Computed values

C1 Hf1 Ru1 W1 (P6̄m2), in the unit cell of TiWRuC by PBEsol → phonon-limited resistivity at 300 K 20.8 μΩ cm
Ir3 Mo1 Ru3 Ti1 (P4mm), in the unit cell of TiMoRu₃Ni₃ by r2SCAN → phonon-limited resistivity at 300 K 11.5 μΩ cm
N1 Ta1 V1 (P3̄m1) by r2SCAN → phonon-limited resistivity at 300 K 34.5 μΩ cm
CaZn3Ge (P4mm) by r2SCAN → phonon-limited resistivity at 300 K 16.5 μΩ cm